First-principles data

We ran r²SCAN on monoclinic BaAgRu2O8 (space group No. 12) and found that its electric field gradient (EFG) Vzz at silver nuclei is -3.42 ×10²¹ V/m², its EFG asymmetry parameter η at the Ag site is 0.33, its electric field gradient (EFG) Vzz at barium nuclei is -18.8 ×10²¹ V/m², its EFG asymmetry parameter η at the Ba site is 0.12, its size of the Ba NMR quadrupolar coupling CQ is 107 MHz and its highest nuclear quadrupole resonance frequency of barium is 53.7 MHz.
We ran r2SCAN+rVV10 on monoclinic TlInS (space group No. 11) and found that its electric field gradient (EFG) Vzz at sulfur nuclei is 1.05 ×10²¹ V/m², its EFG asymmetry parameter η at the S site is 0.70, its size of the S NMR quadrupolar coupling CQ is 1.76 MHz and its highest nuclear quadrupole resonance frequency of sulfur is 0.947 MHz.
When monoclinic AgCuMnCl6 (space group No. 15) is calculated with r2SCAN+U, the theoretical insulating-spin bandgap is 0.85 eV.
We ran r2SCAN shifted to the HSE06 gap on monoclinic Li2CeCu2S4 (space group No. 12) and found that its theoretical E_onset − Eg is 0.10 eV, its photon energy hν at the 10 per micron onset of direct absorption is 2.08 eV, its optical absorption coefficient for vertical transitions at a wavelength of 589 nm is 11 per μm and its limiting efficiency of a 0.5-micrometre-thick solar cell based on the direct absorption spectrum is 27.4 %.
When tetragonal Hf2TiPd4Sb4 (space group No. 121) is calculated with r²SCAN, the valence-band hole effective mass within the ab plane is 0.38 mₑ and the hole effective mass along c is 24 mₑ.
We ran r²SCAN on tetragonal LaAu8Zn4 (space group No. 139) and found that its Fermi-level DOS projected onto La 5d orbitals (per eV per La atom) is 0.79, its Fermi-level DOS projected onto La 4f orbitals (per eV per La atom) is 0.089, its Fermi-level DOS projected onto Au 5d orbitals (per eV per Au atom) is 0.071 and its Fermi-level DOS projected onto Zn 3d orbitals (per eV per Zn atom) is 0.007.
We ran r²SCAN on Mg2RhIrO8 (space group Cmmm) and found that its volume is 11 Å3/atom.
When Sr2Np2O7 (space group P21/m) is calculated with r2SCAN+U, the E_hull is 0.0 meV atom⁻¹ and the theoretical density is 7.39 g/cm3.
We ran r2SCAN+rVV10 on triclinic C17H12BrFN2O2 (space group No. 2) and found that its theoretical Eg^dir is 2.40 eV.
We ran r2SCAN + spin-orbit coupling on orthorhombic Cu2MnF8 (space group No. 42) and found that its Mn orbital moment for magnetization along the b axis is -0.020 Bohr magnetons and its orbital magnetic moment of manganese with spins along the a axis is -0.018 Bohr magnetons.
When Pd7SnAs2 (space group I4/mmm) is calculated with r²SCAN, the elastic constant C11 is 200 GPa, the elastic constant C12 is 125 GPa, the elastic constant C13 is 139 GPa, the elastic constant C33 is 188 GPa, the elastic constant C44 is 58.8 GPa and the elastic constant C66 is 5.8 GPa.
We ran r²SCAN on hexagonal MgPdAg (space group No. 194) and found that its product of resistivity and electron mean free path along the least favourable axis is 9.90 ×10⁻¹⁶ Ω m².
We ran r2SCAN+rVV10 on orthorhombic KGaCl4 (space group No. 62) and found that its mean K Bader volume is 22.8 Å³, its mean Ga Bader volume is 10.6 Å³ and its mean Cl Bader volume is 33.9 Å³.
When monoclinic Ce2WMoN6 (space group No. 14) is calculated with r²SCAN, the plasma frequency ωp is 2.80 eV, the rms electron group velocity at EF is 2.60 ×10⁵ m/s, the ρ0λ product is 18.0 ×10⁻¹⁶ Ω m², the ωp,min is 2.61 eV, the plasma frequency along the direction where it is highest is 2.92 eV and the resistivity–mean free path product along the best axis is 17.0 ×10⁻¹⁶ Ω m².
We ran r²SCAN on hexagonal Zr6TiSb2 (space group No. 189) and found that its plasma frequency ωp is 1.36 eV, its rms electron group velocity at EF is 1.94 ×10⁵ m/s, its ρ0λ product is 59.6 ×10⁻¹⁶ Ω m², its ωp,min is 1.26 eV, its plasma frequency along the direction where it is highest is 1.53 eV and its resistivity–mean free path product along the best axis is 46.5 ×10⁻¹⁶ Ω m².
We ran r2SCAN+rVV10 on AlPSe (space group C2/m) and found that its Pugh ratio (K/G) is 1.53, its longitudinal wave velocity is 3.66 km s⁻¹, its S-wave velocity VS is 2.16 km s⁻¹, its mean sound velocity vm is 2.40 km s⁻¹, its Debye temp. is 248 K and its theoretical minimum κL is 0.54 W/(m K).